Relaxed structures from a DFT study of these cases:
- an N vacancy with added 2 H near the interface of Si3N4 on the polar faces of GaN
- an N vacancy near the interface of Si3N4 on the polar faces of GaN

They can include metastable forms and reference structures, such as a clean host or a free molecule. Learned potentials proposed many of the starting structures, and made any amorphous part.

A periodic cell (Ga75H23N145Si50, charge -2, net moment 1 μB), relaxed in r2SCAN:
293
Lattice="11.4786 0 0 -0.4415 11.4701 0 -0.2932 -0.2245 23.9293" pbc="T T T"
H 7.252 10.122 0.076
N 10.142 1.208 0.453
N 0.01 6.618 0.545
N 9.168 4.393 0.686
N 6.128 4.955 0.748
N 1.669 0.421 0.82
N 6.99 1.933 0.779
N 3.829 2.702 0.826
N 0.744 3.549 0.833
N 3.028 5.763 0.813
N 2.145 8.847 0.812
N 10.519 9.623 0.783
N 4.29 11.079 0.775
N 5.245 8.061 0.904
N 8.259 7.37 0.973
N 7.394 10.335 1.054
Ga 8.724 2.485 1.262
Ga 9.204 10.944 1.339
Ga 6.527 0.241 1.444
Ga 3.355 0.89 1.446
Ga 0.388 1.662 1.364
Ga 5.688 3.144 1.398
Ga 10.937 4.864 1.422
Ga 4.725 6.236 1.389
Ga 1.771 7.02 1.357
Ga 10.106 7.834 1.362
Ga 0.825 10.174 1.382
Ga 2.571 4.078 1.451
Ga 7.831 5.558 1.463
Ga 3.896 9.322 1.491
Ga 6.923 8.572 1.711
N 0.339 1.735 3.331
N 8.787 2.503 3.268
N 5.651 3.232 3.346
N 10.957 4.833 3.337
N 4.784 6.254 3.323
N 1.681 7.089 3.333
N 10.087 7.851 3.316
N 9.195 10.927 3.309
N 6.531 0.182 3.396
N 3.455 0.953 3.384
N 2.549 3.987 3.383
N 7.871 5.551 3.379
N 3.868 9.379 3.387
N 0.79 10.13 3.35
N 6.891 8.572 3.617
Ga 1.672 0.452 3.989
Ga 10.078 1.232 3.998
Ga 7.005 1.98 3.967
Ga 3.893 2.735 4.016
Ga 0.791 3.505 3.997
Ga 9.201 4.27 3.991
Ga 6.091 5.011 3.998
Ga 3.007 5.787 3.972
Ga -0.058 6.607 4.018
Ga 2.103 8.871 4.013
Ga 10.518 9.649 3.99
Ga 4.329 11.161 4.041
Ga 8.332 7.338 4.061
Ga 7.431 10.404 4.056
Ga 5.021 7.993 4.274
N 7.023 1.981 5.927
N 0.812 3.526 5.946
N 9.227 4.293 5.935
N 6.145 4.979 5.924
N 3.011 5.784 5.924
N 10.559 9.676 5.945
N 1.688 0.485 5.955
N 10.114 1.263 5.955
N 3.901 2.772 5.96
N -0.015 6.591 5.958
N 8.471 7.361 5.974
N 2.125 8.908 5.958
N 7.543 10.473 5.984
N 4.326 11.252 5.97
H 5.562 9.163 6.392
Ga 4.824 6.366 6.457
H 6.139 7.393 6.507
Ga 3.94 9.403 6.526
Ga 6.57 0.201 6.597
Ga 3.445 1.008 6.612
Ga 0.389 1.763 6.624
Ga 8.766 2.514 6.589
Ga 5.683 3.239 6.58
Ga 2.582 4.039 6.598
Ga 10.991 4.81 6.591
Ga 7.885 5.593 6.551
Ga 1.762 7.104 6.58
Ga 10.185 7.896 6.616
Ga 0.832 10.18 6.626
Ga 9.271 10.959 6.629
Ga 7.157 8.676 6.694
N 8.769 2.523 8.543
N 5.682 3.271 8.53
N 11.006 4.817 8.546
N 7.905 5.605 8.489
N 4.789 6.346 8.468
N 1.738 7.116 8.524
N 3.911 9.38 8.504
N 6.57 0.222 8.558
N 3.461 0.998 8.564
N 0.406 1.762 8.593
N 2.592 4.045 8.551
N 10.154 7.933 8.567
N 7.087 8.685 8.628
N 0.841 10.175 8.591
N 9.255 10.95 8.588
Ga 9.212 4.329 9.128
Ga 6.13 5.081 9.101
Ga -0.02 6.624 9.145
Ga 5.276 8.124 9.103
Ga 10.108 1.267 9.209
Ga 6.996 2.01 9.199
Ga 3.917 2.78 9.215
Ga 0.854 3.545 9.243
Ga 3.048 5.834 9.169
Ga 8.386 7.375 9.155
Ga 2.169 8.884 9.206
Ga 7.482 10.46 9.23
Ga 4.338 11.164 9.154
Ga 1.726 0.472 9.271
Ga 10.576 9.709 9.3
N 6.152 5.072 11.038
N 10.078 1.274 11.146
N 9.207 4.364 11.057
N 3.025 5.83 11.12
N -0.036 6.656 11.067
N 8.38 7.404 11.068
N 5.266 8.107 11.055
N 4.295 11.136 11.089
N 1.718 0.45 11.235
N 6.993 1.997 11.167
N 3.914 2.789 11.155
N 0.843 3.553 11.238
N 2.169 8.861 11.174
N 7.452 10.447 11.184
N 10.574 9.766 11.332
Ga 8.773 2.585 11.707
Ga 10.974 4.888 11.653
Ga 7.87 5.649 11.709
Ga 4.813 6.316 11.682
Ga 7.021 8.63 11.699
Ga 3.956 9.335 11.743
Ga 6.476 0.192 11.756
Ga 0.371 1.734 11.846
Ga 5.683 3.312 11.775
Ga 1.706 7.072 11.81
Ga 10.121 7.922 11.752
Ga 3.491 0.998 11.855
Ga 2.632 4.077 11.917
Ga 9.148 11.03 11.893
Ga 0.95 10.134 12.001
H 3.687 1.065 13.427
H 0.247 1.517 13.383
N 8.972 2.943 13.564
N 10.808 5.206 13.589
N 8.093 5.783 13.633
N 4.925 6.256 13.584
N 7.011 8.319 13.602
N 5.671 11.311 13.575
N 5.665 3.509 13.684
N 1.421 7.138 13.739
N 10.016 7.826 13.651
N 2.963 4.308 13.792
N 4.062 8.778 13.755
N 9.052 -0.027 13.935
H 6.621 3.699 13.977
H 0 4.535 14.001
N 1.551 9.814 13.968
Si 9.161 4.572 14.079
H 4.239 9.732 14.108
Si 8.411 7.423 14.15
Si 5.489 7.706 14.19
Si 4.59 4.743 14.29
Si -0.196 6.838 14.269
H 0.456 2.639 14.442
Si 2.403 8.352 14.475
H 9.353 10.955 14.483
Si 5.525 1.175 14.619
Si 6.983 11.112 14.634
Si 8.818 1.691 14.713
N 0.567 3.381 15.14
Si 2.205 3.875 15.245
N 7.257 1.303 15.273
Si 0.887 10.575 15.271
N 1.506 0.777 15.539
N 9.224 4.325 15.747
N 10.664 10.61 15.709
N 3.359 2.678 15.838
N 10.095 1.817 15.918
N 5.7 7.635 15.909
N 8.48 7.833 15.87
N 4.606 0.286 15.999
N -0.37 6.773 16.026
N 6.608 10.136 15.974
N 4.698 4.816 16.055
Si 10.629 3.438 16.158
N 2.819 8.033 16.168
Si -0.114 0.778 16.299
Si 3.022 1.119 16.306
H 9.078 5.112 16.363
N 1.959 5.22 16.401
Si 7.049 8.552 16.465
Si 4.557 3.299 16.915
Si 9.818 7.561 16.905
Si 4.382 7.876 16.912
N 1.297 9.998 16.919
H 6.409 1.975 17.021
Si 5.258 10.776 16.968
Si 3.461 5.344 17.191
Si 0.512 5.721 17.155
Si -0.355 10.17 17.323
N 11.077 4.178 17.612
Si 2.524 9.127 17.615
N 4.273 9.481 17.62
N 5.701 2.309 17.684
H 6.811 6.024 17.842
N 2.576 1.319 17.946
N -0.151 0.286 18.027
N 10.312 8.886 17.964
N 9.399 6.411 18.096
N 4.064 6.646 18.104
N 6.86 0.073 18.196
N 3.528 3.951 18.175
N 7.104 8.72 18.181
H 2.016 0.59 18.359
H 8.758 2.101 18.614
N 0.605 6.71 18.601
Si 7.928 5.966 18.797
Si 2.676 2.707 18.923
Si 7.376 10.319 18.901
Si 10.059 3.854 19.043
Si 5.916 1.243 19.133
N 9.634 2.173 19.128
N 8.351 4.395 19.325
Si 10.355 0.654 19.435
Si 10.564 6.481 19.381
N 2.096 8.813 19.353
N 8.978 10.637 19.531
Si 6.498 8.086 19.738
Si 10.11 9.263 19.663
Si 4.273 6.239 19.823
N 4.969 -0.092 19.951
N 1.294 3.001 19.957
Si 1.603 7.232 19.953
N 3.796 2.277 20.129
N 10.917 4.942 20.078
N 5.428 4.871 20.164
N 2.562 5.821 20.279
N 7.496 6.82 20.261
N 9.893 7.737 20.334
N 4.89 7.881 20.289
N 6.633 9.716 20.335
N 6.392 2.445 20.351
Si 7.112 4.005 20.426
N 2.134 0.288 20.517
Si 1.115 4.62 20.614
N -0.033 9.856 20.625
Si 1.713 10.033 20.595
Si 4.892 3.338 20.747
Si 3.768 0.716 20.792
Si 4.774 9.708 20.807
N 10.982 0.911 21.145
Si 1.125 1.574 21.052
H -0.39 10.675 21.134
Si 8.686 7.337 21.487
H 0.168 8.203 21.533
N 0.7 7.334 21.572
N 3.132 9.848 21.683
Si 7.245 10.065 21.937
N 8.354 0.252 22.167
N 7.361 4.265 22.164
N 0.757 4.801 22.321
N 8.188 8.711 22.337
N 4.516 3.611 22.404
N 9.536 5.995 22.37
N 5.518 10.12 22.412
N 4.071 0.916 22.468
Si 9.793 1.23 22.517
N 1.668 2.282 22.533
N 10.108 3.005 22.525
H 7.565 0.778 22.565
H 5.501 6.093 22.551
Si -0.174 6.211 22.66
Si 8.958 4.367 22.842
Si 5.787 4.695 22.935
Si 3.423 2.386 23.039
Si 0.368 3.326 23.045
Si 4.042 10.807 22.963
H 1.909 8.621 23.72
H 10.147 9.384 23.692
H 5.053 7.924 23.821
H 7.876 7.359 23.901

A periodic cell (Ga75H23N145Si50, charge +3), relaxed in r2SCAN:
293
Lattice="11.4786 0 0 -0.4415 11.4701 0 -0.2932 -0.2245 23.9293" pbc="T T T"
H 7.222 10.309 0.024
N 10.154 1.235 0.439
N 0.024 6.628 0.542
N 9.182 4.401 0.68
N 1.677 0.436 0.85
N 6.991 1.969 0.804
N 3.833 2.715 0.831
N 0.754 3.565 0.83
N 6.129 4.983 0.756
N 2.158 8.86 0.819
N 10.529 9.636 0.769
N 4.298 11.095 0.782
N 3.045 5.775 0.912
N 8.299 7.356 0.925
N 5.259 8.082 0.906
N 7.41 10.408 1.014
Ga 8.742 2.499 1.219
Ga 0.39 1.684 1.335
Ga 1.762 7.036 1.335
Ga 10.133 7.838 1.319
Ga 9.228 10.981 1.283
Ga 6.519 0.279 1.422
Ga 3.367 0.907 1.428
Ga 5.681 3.171 1.373
Ga 2.565 4.065 1.439
Ga 10.945 4.875 1.398
Ga 7.848 5.555 1.43
Ga 4.755 6.249 1.356
Ga 0.826 10.186 1.356
Ga 7.009 8.622 1.528
Ga 3.899 9.351 1.455
N 0.347 1.74 3.327
N 8.791 2.505 3.26
N 10.962 4.833 3.331
N 1.674 7.098 3.339
N 10.094 7.85 3.301
N 0.804 10.124 3.349
N 9.213 10.937 3.284
N 6.527 0.197 3.393
N 3.467 0.947 3.397
N 5.646 3.256 3.353
N 2.557 3.991 3.396
N 7.874 5.55 3.366
N 4.804 6.305 3.397
N 3.897 9.364 3.42
N 6.992 8.613 3.479
Ga 7.014 1.999 3.924
Ga 2.985 5.796 3.904
Ga 5.218 8.078 3.859
Ga 10.52 9.649 3.947
Ga 1.671 0.454 3.956
Ga 10.085 1.24 3.965
Ga 3.894 2.733 3.997
Ga 0.788 3.504 3.973
Ga 9.212 4.26 3.956
Ga 6.117 5.008 3.969
Ga -0.068 6.599 3.99
Ga 8.356 7.322 3.982
Ga 2.092 8.861 3.987
Ga 7.457 10.448 3.967
Ga 4.341 11.176 4.021
N 1.683 0.456 5.947
N 10.09 1.232 5.94
N 7.006 1.987 5.915
N 0.801 3.511 5.94
N 9.211 4.276 5.921
N 6.122 5.033 5.928
N 2.979 5.808 5.904
N 8.338 7.332 5.945
H 5.139 7.995 5.917
N 10.511 9.645 5.922
N 7.449 10.435 5.937
N 3.901 2.753 5.963
N -0.071 6.58 5.95
N 2.11 8.869 5.952
N 4.349 11.165 5.979
Ga 4.712 6.156 6.487
Ga 6.56 0.227 6.603
Ga 3.421 0.996 6.613
Ga 0.373 1.736 6.612
Ga 8.762 2.494 6.577
Ga 5.674 3.22 6.575
Ga 2.553 4.002 6.576
Ga 10.975 4.783 6.58
Ga 7.895 5.531 6.557
Ga 1.688 7.084 6.583
Ga 10.133 7.875 6.598
Ga 7.255 8.71 6.64
Ga 0.767 10.171 6.616
Ga 9.241 10.945 6.607
Ga 3.715 9.535 6.663
H 5.985 6.557 8.186
N 4.987 6.393 8.399
N 8.76 2.498 8.529
N 5.662 3.205 8.527
N 2.597 4.029 8.539
N 11.004 4.795 8.531
N 7.871 5.558 8.499
N 1.738 7.096 8.524
N 10.106 7.907 8.542
N 6.991 8.635 8.509
N 3.867 9.392 8.535
N 6.546 0.188 8.554
N 3.436 0.975 8.563
N 0.392 1.73 8.583
N 0.809 10.144 8.581
N 9.216 10.913 8.56
Ga 9.23 4.29 9.136
Ga -0.068 6.6 9.149
Ga 10.091 1.233 9.206
Ga 7.011 1.959 9.202
Ga 3.895 2.741 9.238
Ga 6.213 4.864 9.248
Ga 8.355 7.339 9.154
Ga 5.211 8.218 9.196
Ga 7.46 10.432 9.219
Ga 4.316 11.191 9.206
Ga 1.697 0.442 9.291
Ga 0.824 3.502 9.251
Ga 2.868 5.758 9.268
Ga 2.104 8.87 9.259
Ga 10.54 9.688 9.309
N 9.203 4.346 11.047
N 8.344 7.38 11.041
N 10.063 1.244 11.133
N 6.145 4.974 11.134
N 3.022 5.807 11.145
N -0.049 6.636 11.054
N 5.242 8.062 11.078
N 4.279 11.096 11.118
N 1.71 0.421 11.249
N 6.995 1.964 11.154
N 3.899 2.754 11.174
N 0.838 3.531 11.232
N 2.153 8.836 11.187
N 7.431 10.399 11.161
N 10.552 9.745 11.319
Ga 6.478 0.163 11.741
Ga 8.781 2.567 11.712
Ga 10.967 4.868 11.675
Ga 7.889 5.625 11.749
Ga 4.81 6.259 11.725
Ga 7.009 8.596 11.729
Ga 5.663 3.192 11.828
Ga 1.672 7.063 11.846
Ga 10.1 7.902 11.752
Ga 3.928 9.3 11.805
Ga 3.47 0.958 11.886
Ga 0.353 1.708 11.859
Ga 9.131 11.009 11.91
Ga 2.608 4.035 11.956
Ga 0.927 10.108 12.041
H 3.666 1.091 13.446
H 0.222 1.508 13.39
N 6.109 0.008 13.561
N 8.95 2.951 13.552
N 10.801 5.196 13.59
N 8.088 5.774 13.643
N 5.02 6.105 13.601
N 10.005 7.816 13.634
N 6.99 8.278 13.595
N 1.409 7.122 13.744
N 2.962 4.282 13.802
N 4.067 8.688 13.75
N 9.043 -0.018 13.929
N 5.592 3.129 13.877
H -0.011 4.528 14.021
N 1.568 9.81 13.954
H 6.564 3.384 14.097
Si 9.157 4.57 14.099
Si 8.409 7.421 14.168
Si 5.504 7.611 14.213
H 4.269 9.616 14.158
Si -0.212 6.831 14.282
Si 4.565 4.652 14.373
H 0.463 2.65 14.467
Si 2.386 8.333 14.5
H 9.342 10.96 14.492
Si 5.636 1.33 14.624
Si 6.976 11.163 14.629
Si 8.856 1.713 14.72
N 0.559 3.405 15.148
N 7.285 1.365 15.294
Si 2.183 3.904 15.279
Si 0.899 10.597 15.255
N 1.53 0.804 15.5
N 10.675 10.64 15.673
N 3.382 2.737 15.843
N 9.211 4.319 15.759
N 4.671 0.458 15.909
N 10.116 1.833 15.905
N 5.7 7.643 15.913
N 8.476 7.856 15.862
N 6.596 10.163 15.929
N -0.381 6.783 16.02
N 4.72 4.832 16.093
Si 10.627 3.456 16.185
N 2.812 8.037 16.172
Si -0.091 0.797 16.289
Si 3.028 1.175 16.28
H 9.04 5.1 16.38
N 1.961 5.256 16.397
Si 7.046 8.581 16.457
Si 9.811 7.578 16.909
Si 4.381 7.922 16.913
N 1.293 10.018 16.888
Si 5.281 10.856 16.932
Si 4.548 3.338 16.991
H 6.448 2.071 17.089
Si 3.453 5.391 17.211
Si 0.509 5.746 17.163
Si -0.36 10.187 17.297
N 4.252 9.572 17.533
N 11.087 4.204 17.622
Si 2.515 9.167 17.611
N 5.705 2.358 17.73
H 6.813 6.036 17.842
N 2.597 1.348 17.925
N 10.308 8.908 17.944
N -0.136 0.306 18.003
N 9.401 6.424 18.092
N 4.069 6.694 18.108
N 6.86 0.111 18.178
N 3.501 3.996 18.2
N 7.09 8.758 18.162
H 2.051 0.605 18.337
N 0.609 6.743 18.594
H 8.745 2.133 18.655
Si 7.93 5.982 18.799
Si 2.672 2.725 18.936
Si 7.379 10.352 18.89
N 9.649 2.197 19.118
Si 10.068 3.878 19.059
Si 5.921 1.263 19.16
N 8.361 4.417 19.34
N 2.112 8.847 19.34
Si 10.365 0.675 19.413
Si 10.569 6.505 19.377
N 8.985 10.663 19.507
Si 10.116 9.289 19.649
Si 6.505 8.114 19.726
Si 4.28 6.271 19.833
Si 1.611 7.264 19.944
N 4.983 -0.078 19.961
N 1.3 3.021 19.966
N 3.812 2.293 20.124
N 10.932 4.972 20.085
N 5.432 4.895 20.18
N 2.569 5.854 20.278
N 7.5 6.85 20.254
N 9.901 7.764 20.324
N 4.897 7.916 20.282
N 6.644 9.743 20.326
N 6.403 2.462 20.379
Si 7.117 4.027 20.432
N 2.145 0.311 20.509
Si 1.133 4.649 20.61
N -0.025 9.88 20.608
Si 1.718 10.057 20.587
Si 3.777 0.733 20.792
Si 4.898 3.358 20.754
Si 4.784 9.721 20.808
Si 1.132 1.59 21.048
N 10.99 0.931 21.133
H -0.386 10.693 21.122
Si 8.693 7.367 21.471
H 0.168 8.232 21.525
N 0.709 7.367 21.57
N 3.138 9.865 21.687
Si 7.264 10.082 21.921
N 8.364 0.276 22.144
N 7.363 4.297 22.176
N 0.782 4.827 22.327
N 8.203 8.732 22.345
H 7.552 0.833 22.436
N 4.514 3.635 22.416
N 9.546 6.022 22.369
N 5.534 10.133 22.422
N 4.077 0.934 22.476
Si 9.802 1.256 22.471
N 1.671 2.291 22.54
N 10.117 3.03 22.517
H 5.489 6.132 22.572
Si -0.164 6.233 22.629
Si 8.97 4.393 22.822
Si 5.787 4.725 22.917
Si 4.05 10.821 22.945
Si 3.422 2.402 23.029
Si 0.376 3.347 23.028
H 1.924 8.637 23.724
H 10.158 9.39 23.676
H 7.955 7.302 23.841
H 5.013 7.926 23.814

A periodic cell (Ga75H23N145Si50, charge +3), relaxed in r2SCAN:
293
Lattice="11.4786 0 0 -0.4415 11.4701 0 -0.2932 -0.2245 23.9293" pbc="T T T"
Ga 7.189 8.657 0.22
N 10.171 1.219 0.446
N 0.02 6.63 0.552
N 9.173 4.39 0.697
N 6.15 4.953 0.748
N 5.306 8.075 0.677
N 1.696 0.432 0.843
N 6.999 1.948 0.812
N 3.835 2.717 0.834
N 0.759 3.572 0.842
N 3.058 5.776 0.84
N 2.177 8.849 0.788
N 10.568 9.629 0.8
N 4.301 11.119 0.758
N 8.376 7.277 0.877
N 7.486 10.472 0.867
Ga 8.745 2.485 1.247
Ga 0.415 1.684 1.347
Ga 4.779 6.224 1.281
Ga 1.783 7.026 1.33
Ga 6.531 0.245 1.423
Ga 5.69 3.151 1.392
Ga 2.582 4.083 1.45
Ga 10.942 4.869 1.419
Ga 10.165 7.846 1.387
Ga 3.937 9.357 1.353
Ga 0.873 10.185 1.389
Ga 9.29 10.973 1.36
Ga 3.376 0.916 1.451
Ga 7.837 5.535 1.491
N 0.379 1.741 3.333
N 8.813 2.496 3.273
N 10.976 4.832 3.343
N 4.822 6.272 3.313
N 1.71 7.087 3.328
N 10.137 7.856 3.333
N 3.908 9.376 3.321
N 9.264 10.938 3.318
N 6.551 0.192 3.381
N 3.497 0.943 3.405
N 5.666 3.261 3.364
N 2.584 4 3.397
N 7.887 5.534 3.403
N 0.839 10.122 3.363
Ga 5.198 8.057 3.514
N 6.99 8.607 3.726
Ga 7.028 2.004 3.947
Ga 1.702 0.455 3.988
Ga 10.125 1.257 4.001
Ga 3.915 2.734 4.022
Ga 0.818 3.508 3.994
Ga 9.235 4.247 3.995
Ga 6.122 5.014 4.014
Ga 3.019 5.795 3.951
Ga -0.022 6.586 4.017
Ga 8.429 7.28 3.994
Ga 2.127 8.85 3.995
Ga 10.568 9.649 4.003
Ga 7.506 10.508 3.971
Ga 4.369 11.161 4.031
H 6.823 8.579 4.735
N 7.023 1.99 5.923
N 0.827 3.516 5.948
N 9.226 4.282 5.942
N 3.041 5.811 5.92
N 2.158 8.866 5.946
N 1.711 0.457 5.96
N 10.12 1.244 5.958
N 3.923 2.742 5.972
N 6.128 5.066 5.953
N -0.034 6.575 5.959
N 8.383 7.343 5.962
N 10.555 9.649 5.954
N 7.494 10.441 5.955
N 4.382 11.127 5.976
H 5.035 8.048 6.151
Ga 6.581 0.223 6.624
Ga 3.462 0.972 6.629
Ga 0.409 1.743 6.642
Ga 8.778 2.499 6.605
Ga 5.689 3.235 6.603
Ga 2.584 4.008 6.609
Ga 10.997 4.782 6.609
Ga 7.907 5.549 6.594
Ga 1.731 7.08 6.608
Ga 10.182 7.871 6.631
Ga 0.83 10.164 6.64
Ga 9.284 10.958 6.639
Ga 4.754 6.189 6.652
Ga 3.829 9.432 6.66
Ga 7.362 8.732 6.758
N 8.77 2.5 8.546
N 5.679 3.249 8.541
N 11.005 4.795 8.549
N 7.892 5.571 8.514
N 4.802 6.303 8.546
N 1.732 7.094 8.536
N 6.561 0.201 8.568
N 3.465 0.968 8.571
N 0.406 1.732 8.602
N 2.592 4.027 8.556
N 10.124 7.909 8.565
N 7.021 8.637 8.573
N 3.912 9.357 8.55
N 0.836 10.148 8.596
N 9.231 10.914 8.584
Ga 10.104 1.241 9.225
Ga 7.005 1.994 9.213
Ga 3.909 2.756 9.235
Ga 9.223 4.299 9.154
Ga 6.149 5.014 9.189
Ga 3.009 5.801 9.229
Ga -0.038 6.598 9.168
Ga 8.374 7.328 9.183
Ga 5.238 8.087 9.175
Ga 4.334 11.157 9.206
Ga 1.722 0.448 9.302
Ga 0.845 3.519 9.265
Ga 2.136 8.857 9.257
Ga 10.564 9.689 9.323
Ga 7.465 10.445 9.254
N 9.2 4.349 11.066
N 6.142 4.992 11.12
N -0.055 6.64 11.074
N 8.35 7.384 11.068
N 5.25 8.055 11.086
N 4.281 11.097 11.122
N 10.066 1.249 11.152
N 6.994 1.971 11.166
N 3.898 2.763 11.178
N 0.83 3.534 11.247
N 3.008 5.808 11.155
N 2.152 8.836 11.194
N 7.434 10.407 11.188
N 1.72 0.431 11.266
N 10.558 9.751 11.334
Ga 6.473 0.171 11.744
Ga 8.777 2.572 11.722
Ga 10.962 4.873 11.685
Ga 7.872 5.625 11.748
Ga 4.798 6.256 11.728
Ga 7 8.597 11.734
Ga 5.665 3.222 11.804
Ga 1.676 7.053 11.847
Ga 10.102 7.906 11.767
Ga 3.934 9.291 11.784
Ga 3.485 0.97 11.883
Ga 0.358 1.717 11.871
Ga 2.602 4.055 11.946
Ga 9.134 11.014 11.918
Ga 0.935 10.112 12.037
H 0.22 1.517 13.404
H 3.716 1.117 13.454
N 6.088 0.006 13.563
N 8.938 2.957 13.567
N 10.784 5.207 13.608
N 5.003 6.104 13.612
N 6.971 8.285 13.61
N 8.071 5.781 13.652
N 9.988 7.829 13.653
N 2.931 4.288 13.813
N 1.39 7.131 13.758
N 4.049 8.688 13.754
N 9.019 -0.005 13.947
N 5.565 3.14 13.879
H -0.028 4.54 14.033
N 1.552 9.822 13.968
H 6.535 3.395 14.109
Si 9.14 4.577 14.104
H 4.254 9.622 14.146
Si 8.391 7.424 14.169
Si 5.482 7.611 14.211
Si -0.23 6.842 14.293
Si 4.537 4.655 14.372
H 0.427 2.66 14.48
Si 2.369 8.343 14.497
H 9.312 10.969 14.509
Si 5.593 1.337 14.6
Si 6.949 11.176 14.631
Si 8.823 1.722 14.732
N 0.529 3.404 15.174
N 7.246 1.375 15.297
Si 2.15 3.916 15.284
Si 0.87 10.6 15.263
N 1.496 0.807 15.514
N 10.645 10.643 15.693
N 9.183 4.33 15.77
N 4.634 0.464 15.91
N 10.077 1.841 15.933
N 3.345 2.747 15.857
N 5.672 7.646 15.919
N 8.45 7.861 15.873
N 6.568 10.172 15.934
N -0.412 6.797 16.042
N 4.685 4.842 16.1
Si 10.594 3.465 16.199
N 2.785 8.047 16.181
Si -0.123 0.806 16.295
Si 2.995 1.184 16.284
H 9.014 5.121 16.375
N 1.92 5.267 16.417
Si 7.016 8.587 16.445
Si 9.779 7.591 16.92
Si 4.354 7.93 16.911
N 1.264 10.029 16.905
Si 5.244 10.863 16.917
Si 4.512 3.35 16.993
H 6.4 2.073 17.073
Si 3.42 5.403 17.209
Si 0.468 5.761 17.182
Si -0.386 10.196 17.312
N 4.229 9.578 17.545
N 11.046 4.222 17.64
Si 2.49 9.174 17.61
N 5.67 2.366 17.729
H 6.77 6.043 17.823
N 2.559 1.361 17.932
N -0.17 0.314 18.02
N 10.278 8.919 17.969
N 9.359 6.46 18.129
N 4.039 6.703 18.115
N 6.828 0.118 18.172
N 3.47 4.014 18.211
N 7.061 8.762 18.159
H 2.003 0.622 18.336
H 8.741 2.141 18.617
N 0.551 6.759 18.629
Si 7.879 5.982 18.785
Si 2.626 2.745 18.931
Si 7.349 10.362 18.871
Si 5.888 1.266 19.14
N 9.611 2.212 19.141
Si 10.029 3.896 19.065
N 8.315 4.421 19.328
N 2.081 8.858 19.348
Si 10.334 0.692 19.421
Si 10.51 6.539 19.423
N 8.943 10.681 19.528
Si 6.452 8.128 19.706
Si 10.07 9.313 19.657
Si 4.239 6.269 19.828
N 4.933 -0.073 19.948
N 1.25 3.039 19.968
Si 1.575 7.277 19.95
N 3.757 2.316 20.13
N 10.87 4.993 20.113
N 5.404 4.896 20.18
N 7.426 6.844 20.249
N 2.529 5.866 20.288
N 4.853 7.928 20.286
N 6.61 9.756 20.306
N 6.361 2.451 20.377
Si 7.085 4.011 20.42
N 9.8 7.813 20.388
N 2.103 0.323 20.507
Si 1.082 4.664 20.614
N -0.068 9.886 20.622
Si 1.671 10.07 20.584
Si 3.733 0.754 20.774
Si 4.86 3.365 20.751
Si 4.701 9.724 20.781
N 10.961 0.935 21.147
Si 1.1 1.607 21.052
H -0.42 10.711 21.126
Si 8.581 7.321 21.48
H 0.123 8.249 21.533
N 0.651 7.376 21.571
N 3.08 9.868 21.692
Si 7.136 10.137 21.895
N 8.326 0.276 22.16
N 7.356 4.263 22.166
H 7.518 0.891 22.323
N 0.735 4.84 22.332
N 4.5 3.637 22.418
N 9.48 6.032 22.4
N 7.894 8.642 22.44
N 5.462 10.15 22.393
N 4.044 0.951 22.455
Si 9.797 1.252 22.5
N 1.652 2.308 22.541
N 10.104 3.024 22.534
H 5.523 6.103 22.568
Si -0.198 6.246 22.65
Si 8.947 4.359 22.841
Si 5.796 4.691 22.918
Si 3.992 10.849 22.932
Si 3.403 2.413 23.035
Si 0.365 3.357 23.046
H 4.651 7.771 23.646
H 1.888 8.624 23.692
H 10.254 9.409 23.708
H 8.411 6.742 23.879
H 7.291 10.765 23.913
